{"compound": "ZnGeP₂(110) on top of CuGaSe₂(110)", "method": "r2SCAN+rVV10", "work of separation (WoS) [J/m²]": 1.57, "d_min (film–substrate) [angstrom]": 2.22, "interface dipole potential step ΔV [eV]": 0.142}
{"compound": "Pa-3 RuS2(100) on F-43m InP(100)", "method": "r2SCAN+rVV10 with HSE06 band edges", "E_v(RuS₂) - E_v(InP) [eV]": -0.621, "E_c(RuS₂) - E_c(InP) [eV]": -0.254}